Computed values

HoCo5P3 [Pnma] by r2SCAN → Co–P nearest-neighbor distance 2.13 Å, Ho–P nearest-neighbor distance 2.77 Å
GeBr2 [P21/c] by r²SCAN+rVV10 → Ge–Br nearest-neighbor distance 2.49 Å